Ru2MoW (space group #47) by optPBE-vdW -> transverse wave speed cT in a polycrystalline solid 3.002 km/s, Debye temperature from elastic constants 405.4 K